The (010) surface of Bi3SeS3 (space group P21/m) (9.6 Å film) was studied in rev-vdW-DF2 (remark: doubtful: it includes the strain energy of another functional's geometry), where its E_surf equals 0.4 J/m².

Within MACE-MPA-0 (machine-learned potential), a (110) slab of PtNi2CuAl2 intermetallic (space group P4mm) (4.1 Å thick film) is found to have an E_surf of 1.4 J/m².

a GaBN2(11-20) slab (space group P3m1) (4.3 Å thick film) was studied in r2SCAN, where its E_surf equals 1.2 J/m².

The (10-11) surface of Co3Al4 (space group R-3m) (6.8 Å film) was studied in r²SCAN+rVV10, where its E_surf equals 2.3 J/m².

an Al2B2P3As(11-20) slab (space group P3m1) (3.5 Å thick film) was studied in PBEsol+D3 (remark: doubtful: it includes the strain energy of another functional's geometry), where its E_surf equals 0.7 J/m².

Within PBEsol, a (110) slab of HfZr2Cu intermetallic (space group P4/mmm) (4.4 Å thick film) is found to have an E_surf of 1.7 J/m².

A (110) slab of Hf2CrIn intermetallic (space group P4/mmm) (4.6 Å thick film) was studied in PBEsol, where its E_surf equals 1.8 J/m².

Within r2SCAN, the (11-20) surface of MoRhCo2 (space group P3m1) (8.0 Å film) is found to have an E_surf of 2.3 J/m².

Within r2SCAN, a (110) slab of cesium indium chromium iodide (Cs2InCrI6) (space group Fm-3m) (16.6 Å thick film) (remark: not the ground state) is found to have an E_surf of 0.1 J/m².

A (100) slab of magnesium lead selenide (MgPbSe2) (space group C2/m) (10.1 Å thick film) was studied in MS1 (remark: doubtful: it includes the strain energy of another functional's geometry), where its E_surf equals 0.6 J/m².

Within r²SCAN+D3(BJ), a (10-10) slab of barium titanium vanadium oxide (BaTiV2O8) (space group P-3m1) (4.8 Å thick film) is found to have an E_surf of 2.0 J/m².

A (001) slab of NiCuAl intermetallic (space group Cmcm) (7.6 Å thick film) was studied in LDA (remark: doubtful: it includes the strain energy of another functional's geometry), where its E_surf equals 2.2 J/m².